Simulation summary

We ran DFT-HSE06 on Si in place of C close to the boundary between the SiO₂ film and the 4H-SiC(112̄0) substrate (2.0 Å into the 4H-SiC from interface 2, at a site bonded to 4 Si) (remark: one site in one model) and found that its total spin magnetisation in charge state +1 is 1 Bohr magnetons, its length of the shortest bond formed by the Si atom, with O, charge state +1 is 1.947 Å, its atomic charge of Si in the intrinsic atomic orbital basis, charge state +1 is 0.33 e and its peak single-atom spin from Hirshfeld population analysis, on Si, in the +1 charge state is 0.20 Bohr magnetons.